DFT results

| Crystal | Symmetry | System | Functional | Remark | Result |
|---|---|---|---|---|---|
| HfZrO4 (hafnium zirconate) | #7 | pair made of Si replacing Hf and La replacing Zr, polar orthorhombic phase, Hf and Zr in alternate (001) planes, charge 0, spin 1/2, about C1 symmetry, nucleus: O with 2 Hf at 2.09 to 2.22 Å, 1 O at 2.19 Å and 1 Zr at 2.20 Å, 2.19 Å from the atom with the most spin | HSE06 | a lower, rearranged state exists | p-projected spin magnetization within the atom's PAW sphere 0.309 electrons |
| monoclinic ZrO2 | P21/c | Cl on O's site next to Nb on Zr's site, in its lowest form at each charge | r²SCAN | not checked against measurements | relaxation volume in charge state 0 1.9 Å^3 |
| Zr(NEtMe)4 adsorbed on a free monolayer of WS2 | - | undissociated, 0.72 molecules/nm² | r2SCAN+rVV10 | - | deformation energy of the substrate 0.00 eV; deformation energy of the adsorbate 0.05 eV; interaction energy (E_int) of the distorted fragments, adsorbate and surface -0.89 eV; nonlocal dispersion contribution to the adsorption energy -0.73 eV |
| CH4 on an initially clean TiO2(001) surface, anatase polymorph | - | undissociated, 0.78 molecules/nm² | r2SCAN+rVV10 | the real surface's reconstruction is left out; the surface is metastable, as it has a lower form | deformation energy of the substrate 0.00 eV; deformation energy of the adsorbate 0.00 eV; interaction energy (E_int) of the distorted fragments, adsorbate and surface -0.21 eV; nonlocal dispersion contribution to the adsorption energy -0.11 eV; ΔZPE of adsorption 0.03 eV; top harmonic vibrational wavenumber of the adsorbate 3138 cm^-1 |
| InAs (F-43m) with Zr on 3.12% of the In sites (5.6×10²⁰ cm⁻³) | - | periodic array of neutral dopants, at the undoped r2SCAN+rVV10 lattice, site symmetry 222, no spin-orbit coupling | TASK on r2SCAN geometries | the same calculation in HSE06 missed its lab check; another form is close in energy, and other methods may prefer it; dopant states pin the Fermi level, so the carrier count is an estimate | calculated dopant-induced band-gap change ΔE_g between host-derived band edges 0.189 eV |
| hexagonal Ru (elemental ruthenium) | #194 | pair of substitutional titanium (replacing ruthenium) and interstitial oxygen atoms, 96-atom host supercell | r²SCAN | - | Ti–O separation in the most stable configuration found 1.83 Å |
| cubic W (wolfram) | #229 | vacancy-trapped argon, Ar adjacent to 14 W, incl. vacancy formation, μ_Ar from Ar(g) | RPBE on rescaled r2SCAN geometries | not checked against measurements | heat of solution without zero-point correction 9.79 eV; energy of dissolution (r2SCAN ZPVE included) 9.82 eV |
| Ir(111), with a quarter layer of O in fcc hollows (2×2) | - | C atom (bonded to H and 2 C; one of 4 alike) of intact adsorbed benzotriazole, coverage 0.98 per nm² | PBEsol ΔSCF on r2SCAN+rVV10 geometries | not checked against measurements; a charge-transfer final state, so the main line may lie higher | core-level C 1s binding-energy shift (relative to C bonded to H and 2 C in gaseous benzotriazole, a mean over 4 such atoms, after adding the adsorbate-free surface's work function) -0.52 eV |
| hexagonal HfB2 (hafnium diboride) | #191 | neutral Hf-site vacancy, Hf chemical potential set to that of the pure element | PBEsol on rescaled r2SCAN geometries | not checked against measurements | E_f 5.10 eV |
| single Hf atom adsorbed at a close-packed step of Ag(100) | - | - | PBEsol | the same calculation in r2SCAN+rVV10 missed its lab check on barriers; the adatom is metastable, as it's lower once it enters or rearranges the surface; it may sink or react before it hops | migration barrier along the step bottom, by hopping 0.525 eV; E_hop for descent over the step (from the upper edge) 1.342 eV; activation energy for step descent via the exchange mechanism, starting at the upper edge 0.181 eV |
| diamond (carbon) | - | Ni interstitial, defect charge +1, spin moment 1 μ_B, phonon-electron scattering not included | r2SCAN + T-matrix and Boltzmann transport | this method missed its lab check on dopants that give free carriers; leaves out scattering by the defect's spin or reorientation; may not be converged in the phonon mesh; rough, as its electronic state depends on the k-points; rough, as an atom is too loosely held to be harmonic | defect concentration giving Δκ_L/κ_L,0 = −10% at room temperature 8.2e+17 per cm³; defect concentration giving Δκ_L/κ_L,0 = −50% at room temperature 1e+19 per cm³ |
| reduced-density amorphous InGaZnO4 (ρ = 4.75 g cm⁻³) | - | In atom (with a share of the trapped electrons; neighbours O at 2.14, 2.16 and 2.18 Å; nearest metal In at 2.96 Å; 3.56 Å from the defect) at interstitial H (charge -1; as a hydroxyl; nearest metals In at 2.5 Å, Zn at 2.7 Å, Zn at 2.7 Å, In at 3.6 Å and Ga at 3.6 Å) | LAK ΔSCF on r2SCAN geometries | not checked against measurements; a learned potential made the glass; metals trap two of the electrons, and in HSE06 such forms are almost never as stable as charge +1; without the cell's charged background, about 0.2 eV higher per unit of positive charge | XPS chemical shift ΔE_b of the In 3d level relative to its mean in the defect-free film -0.35 eV |
| pristine (110) surface of rutile GeO2 | - | ordered monolayer of the amine C8H19N (R-NH2 → RNH2*, R = octyl) | BEEF-vdW on rev-vdW-DF2 geometries | not checked against measurements; sensitive to the slab's thickness; a small difference, which magnifies errors; at one density or more, not every molecule is bonded to the surface | reaction energy per additional molecule as coverage goes from 3.74 to 4.20 nm⁻² (negative if favourable) -2.0 eV |
| ferroelectric orthorhombic hafnium(IV) oxide | - | pair made of the O self-interstitial and Zr replacing Hf, charge -1, spin 1/2, about C1 symmetry, nucleus: O with 1 O at 2.00 Å, 2 Hf at 2.06 to 2.07 Å and 1 Zr at 2.32 Å, part of the defect, 2.0 Å from the atom with the most spin | HSE06 | this charge is never the stable one; the electron may be partly the host's own | p-projected spin magnetization within the atom's PAW sphere 0.316 electrons |
| orthorhombic ZrSi2 (zirconium disilicide) | #63 | F bound to the Zr vacancy, F (1 Si neighbours), off-lattice host Si, energy incl. vacancy formation, F delivered from HF with H2 released, μ_Zr = pure Zr | r²SCAN | not checked against measurements | heat of solution without zero-point correction 4.31 eV; heat of solution with zero-point correction 4.26 eV |
| otherwise clean InAs(110) | - | reaction C2H5* → H* + C2H4(g) (β-hydride elimination; the group's β H atom goes to a surface As atom that is three or more bonds from its site) at two bonded surface atoms (In-C2H5 and bare As), 1.57 nm² cell | transition-state theory on r2SCAN+rVV10 | not checked against measurements | log₁₀ of the first-order rate constant for crossing the barrier from the start of the path, in s⁻¹, at 400 °C 3.7; log₁₀ of the first-order rate constant for crossing the barrier from the start of the path, in s⁻¹, at 550 °C 5.3; log₁₀ of the first-order rate constant for crossing the barrier from the start of the path, in s⁻¹, at 700 °C 6.5 |